Calculated properties

1. W2CoPt (I4/mmm), (100) surface, 5.6 Å film: r2SCAN+rVV10 electron work function 4.66 eV
2. (110)-oriented tetragonal Ag7Cu3 surface (P4mm, tetragonal), 6.0 Å slab: DFT-LDA electron work function 4.87 eV
3. (110)-oriented cubic MgCu2In surface (Fm-3m, cubic), 6.6 Å slab: r2SCAN+SOC electron work function 4.36 eV
4. (100)-oriented tetragonal MgInAl surface (P4/nmm, tetragonal), 10.8 Å slab: HSE06 hybrid DFT electron work function 3.90 eV
5. Y2GaTe (Cmcm), (001) surface, 8.2 Å film: DFT (PBEsol) electron work function 3.32 eV
6. (110)-oriented tetragonal MnNi2Al3 surface (P4/mmm, tetragonal), 4.0 Å slab: r2SCAN meta-GGA electron work function 4.69 eV
7. MgZr, film with its surfaces parallel to the (001) planes, ~10 Å slab cut parallel to the {100} planes of the cubic parent structure: EV93 electron work function 3.31 eV
8. Cu2Al, film with its surfaces parallel to the (10-10) planes, t_film ≈ 11 Å, surface ∥ parent {211}_cubic, outermost Al → Ag: r2SCAN meta-GGA electron work function 4.32 eV